Simulation summary

Y5Si3N9 [No. 64]; r2SCAN meta-GGA; E_form: -1.63 eV/atom
BaAgCuSiSe4 [No. 82]; r2SCAN meta-GGA; E_form: -0.91 eV/atom
NdPaO4 [No. 141]; r2SCAN meta-GGA; E_form: -3.93 eV/atom
Nb3Ir2PtAl2Sb [No. 119]; r²SCANh; E_form: -0.83 eV/atom